- TaRhCoZn (I-4m2): GGA-PBEsol lowest optical phonon at the zone centre (negative if imaginary) 141.0 cm⁻¹
- Zn2SnSe4 (I-42m), In substituting for Sn, 1 in 5: GGA-PBEsol substitution energy 0.35 eV